[PET-OMat-S (machine-learned potential)] Cu2PdLa in R3m: bulk modulus K = 78 GPa
[r2SCAN meta-GGA] Pt2NaTe3 in R-3m: formation energy = -0.59 eV per atom